Calculated properties

c-silicon, Be interstitial defect, charge +1, spin 1/2, about D3d symmetry, nucleus: Be with 6 Si at 2.29 to 2.30 Å, part of the defect and with the most spin | DD-PBE0 on HSE06 geometries | A_iso(⁹Be): -12.9 MHz | dipolar hyperfine coupling constant T of ⁹Be (A∥ = a_iso + 2T): -3.62 MHz | ⁹Be quadrupole coupling constant: 0.33 MHz | atomic spin population (Voronoi partitioning): 0.324 electrons
cubic diamond (carbon), substitutional Be atom next to a substitutional Al atom, charge 0, spin 1/2, about Cs symmetry, nucleus: Be with 6 C at 1.63 to 1.89 Å and 1 Al at 1.94 Å, part of the defect, 3.4 Å from the atom with the most spin | r2SCAN on HSE06 geometries | A_iso(⁹Be): 0.84 MHz | dipolar hyperfine coupling constant T of ⁹Be (A∥ = a_iso + 2T): -0.34 MHz | ⁹Be quadrupole coupling constant: 1.47 MHz | atomic spin population (Voronoi partitioning): 0.008 electrons